According to HISS, a neutral native Ca interstitial in Zn$_2$Ca$_2$SrSi$_2$ (space group R$\bar{3}$m, rhombohedral) (28-atom supercell) has an average DOS within approximately ±0.4 eV of the Fermi level of 0.305 states/eV per atom. According to mBEEF, a Mn-for-Co substitution (16-fold site) in Co$_2$Fe (space group R3m, rhombohedral) (substituted fraction x = 1/16) has an average DOS within approximately ±0.4 eV of the Fermi level of 0.656 states/eV per atom, a degree of spin polarisation around E$_F$ of -59.37 %, a total magnetic moment per cell of 52.21 μ_B and a largest atomic spin magnetic moment of 3.661 μ_B. According to DFT-r2SCAN, AlPd (space group P2$_1$3, cubic) (remark: doubtful) has an average DOS within approximately ±0.4 eV of the Fermi level of 0.214 states/eV per atom. At the r²SCAN-L level, a neutral Te-on-Sn antisite (site 3 of 3) in Sn$_3$ZrS$_7$Te (space group P3m1, trigonal) (36-atom supercell) shows an average DOS within approximately ±0.4 eV of the Fermi level of 0.193 states/eV per atom. According to DFT-r2SCAN, a neutral Al-on-Ru antisite (next to 4 Al, 9 Cu and 1 Ru) in Ru2Cu7Al3 (space group P3m1) (36-atom cell) has an average DOS within approximately ±0.4 eV of the Fermi level of 0.413 states/eV per atom. At the DFT-HSE06 level, a Cd-for-In substitution in InZnLa (space group P6$_3$mc, hexagonal) (substituted fraction x = 1/8) shows an average DOS within approximately ±0.4 eV of the Fermi level of 0.459 states/eV per atom. At the vdW-DF3-opt1 level, a neutral vacant Sc site (site 3 of 3) in Sc$_5$NO$_5$ (space group C2/m, monoclinic) (33-atom supercell) shows an average DOS within approximately ±0.4 eV of the Fermi level of 0.199 states/eV per atom. According to DFT (LDA), Al$_5$NiPt$_4$ (space group Cmmm, orthorhombic) has an average DOS within approximately ±0.4 eV of the Fermi level of 0.374 states/eV per atom. At the DFT-r2SCAN level, a neutral Pd vacancy (site 2 of 5) in ZrTi3Pd12 (space group P4/mmm) (32-atom cell) shows an average DOS within approximately ±0.4 eV of the Fermi level of 0.777 states/eV per atom. According to DFT-PBEsol, a Pb-for-Al substitution (next to 6 Al, 4 Ni and 4 Ru) in Al$_3$NiRhRu (space group P4mm, tetragonal) (with 16.7% lead) has an average DOS within approximately ±0.4 eV of the Fermi level of 0.381 states/eV per atom. According to SCAN, a neutral vacant Ge site in RuPdSrGe$_2$ (space group I$\bar{4}$m2, tetragonal) (25-atom supercell) has an average DOS within approximately ±0.4 eV of the Fermi level of 0.442 states/eV per atom. At the vdW-DF2 level, a neutral vacant La site (14-fold site) in In$_3$Rh$_2$La$_3$ (space group P$\bar{1}$, triclinic) (32-atom supercell) shows an average DOS within approximately ±0.4 eV of the Fermi level of 0.637 states/eV per atom. According to DFT-r2SCAN, a neutral Ga-on-Sc antisite in Ga$_4$Ti$_2$Sc (space group I4/mmm, tetragonal) (28-atom supercell) has an average DOS within approximately ±0.4 eV of the Fermi level of 0.682 states/eV per atom. At the rSCAN level, Fe$_3$CaO$_4$ (space group Pm$\bar{3}$m, cubic) (remark: doubtful: the run may have ended in a false, metastable or unconverged electronic or spin state) shows an average DOS within approximately ±0.4 eV of the Fermi level of 0.617 states/eV per atom and a degree of spin polarisation around E$_F$ of -99.92 %. According to v2-sregTM, Pb substituting for Ga in Rh3NiGa2 (space group P4/mmm) (1 in 8) has an average DOS within approximately ±0.4 eV of the Fermi level of 0.618 states/eV per atom, a degree of spin polarisation around E$_F$ of -35.20 %, a total magnetic moment per cell of 5.7 μ_B and a largest atomic spin magnetic moment of 0.889 μ_B. According to DFT-PBEsol, Hf substituting for V in VCo3 (space group Pm-3m) (12.5% Hf) has an average DOS within approximately ±0.4 eV of the Fermi level of 1.072 states/eV per atom.